Computed values

compound  case  theory  remark  result
added Ga atom in a-SiCN:H (H content 21 at.%)  averaged over the lowest-energy site in each cell  PBEsol on r²SCAN geometries  not checked against measurements; the glass is a bond-switching model; the guest binds to a flaw of the glass in some cells  (+3/+1) charge transition level above the VBM 0.19 eV; (+1/0) charge transition level above the VBM 1.34 eV
self-trapped holes (a peroxide at charge +2) in amorphous In-Ga-Zn oxide (In:Ga:Zn = 10:1:1)  on atoms within a few Å of an O site at the top of the valence band, originally bonded to Zn at 1.87 Å, In at 2.05 Å, In at 2.32 Å, Fermi level at the conduction band minimum, against the perfect film  HSE06 hybrid DFT  a learned potential made the glass; not checked against measurements, and a related check on crystals missed; one site in one model  charged-state formation energy (q = +2) 2.20 eV
bare NiSi(010), in the setting Pnma, whose b is the shortest axis  C atom (in C3NiO3; bonded to O and Ni, and to Ni of the surface) of reacted Ni(CO)4 (split into C3NiO3 (on Ni and Si) and CO (on Ni)), coverage 0.89 per nm²  r²SCAN+rVV10  the thin slab distorts; the surface is metastable, as it has a lower form; other products may be lower  C–O bond length 1.15 angstrom; C–Ni bond length 2.03 angstrom; distance from adsorbate C to the bonded surface Ni atom 1.86 angstrom; vertical position with respect to the top non-H surface atom prior to adsorption 2.1 angstrom
gas-phase dissociation Si(NMe2)2(OEt)⁻ → Si(NMe2)2 + OEt⁻  -  ωB97M-V//ωB97X-D3(BJ)  not checked against measurements  dissociation energy at 0 K 2.44 eV
isolated neutral Mg–Tc atom pair  lowest potential curve found, separated-atom asymptote set to zero  scalar-relativistic MP2  not checked against measurements  pair potential V(r) at r = 2.4 Å 0.157 eV
gas-phase dissociative electron attachment e⁻ + ZnMe(NCO) → Zn(NCO) + CH3⁻  -  B2GP-PLYP-D3(BJ)//ωB97X-D3(BJ)  not checked against measurements  thermochemical onset at 0 K 3.30 eV
the gas-phase dissociative ionization e⁻ + Ta(NtBu)Cl → Ta(NtBu)⁺ + Cl + 2 e⁻  -  ωB97M-V//ωB97X-D3(BJ)  not checked against measurements; spin-contaminated; a ground state's spin is unsure  thermochemical onset at 0 K 11.41 eV
Ta(110) substrate with a pseudomorphic Cu coating  -  r²SCAN+rVV10  this method missed its lab check on wetting  wetting energy per atom for monolayer 1 (relative to unstrained bulk metal, negative if wetting is favorable) -0.15 eV; ΔEf (ML 2) per atom vs. unstrained bulk metal 0.20 eV; ΔEf (ML 3) per atom vs. unstrained bulk metal 0.43 eV; change in surface energy on adding the first monolayer, relative to the bulk metal -0.31 J/m^2; Eb(1 ML) = (E_slab + N E_atom − EML/slab)/N 4.28 eV; energy cost per atom of placing the first monolayer in the second layer, with the substrate's top layer above it 0.97 eV
amorphous mixed oxide of indium, gallium and zinc in the atomic proportions 1:1:4  O atom (neighbours Zn at 1.95 Å (which has 4 O), Zn at 1.98 Å (5 O), Zn at 2.03 Å (5 O), Zn at 2.12 Å (4 O); 2.5 Å from the defect) at interstitial H (charge 0; as H on metal; nearest metals Zn at 1.7 Å, Zn at 2.0 Å, Zn at 3.0 Å, Zn at 3.2 Å and In at 3.3 Å)  HSE06 on r²SCAN geometries  a learned potential made the glass; the structure isn't a minimum in HSE06; this form is never the stable one in HSE06  atomic s spin population ρs in the PAW sphere 0.005 electrons; p-projected spin density integrated over the atomic PAW sphere 0.139 electrons
Si3Ge (space group P-4m2) in which In replaces 2.08% of the Si atoms (7.5×10²⁰ cm⁻³)  ordered alloy, periodic array of neutral dopants, site beside 2 Si and 2 Ge, at the undoped r2SCAN lattice, site symmetry mm2, no spin-orbit coupling  HSE06 on r²SCAN geometries  not checked against measurements; another form is close in energy, and other methods may prefer it  band velocity at EF normalised to the undoped value after correction for band folding by the dopant array 0.97; Fermi-surface spectral weight of the unfolded band 72 %; In band character at EF 8.3 %; wavefunction weight of the undoped band on the replaced atom at kF 1.4 %
single Ir atom on suspended single-layer 1T-ZrS2 with one V_S in the top face  -  r²SCAN+rVV10  not checked against measurements  activation energy for passing through the sheet from above, starting from the landing site 1.45 eV; penetration barrier from below, relative to the landing site 1.94 eV
hexagonal close-packed Os  -  RPBE  not checked against measurements  areal ballistic conductance for transport normal to the (0001) plane 1.41 ×10¹⁵ S/m²; areal ballistic conductance for transport normal to the (10-10) plane 1.11 ×10¹⁵ S/m²; areal ballistic conductance for transport normal to the (11-20) plane 1.16 ×10¹⁵ S/m²; areal ballistic conductance for transport normal to the (10-11) plane 1.31 ×10¹⁵ S/m²; ballistic conductance per area, mean over all planes 1.32 ×10¹⁵ S/m²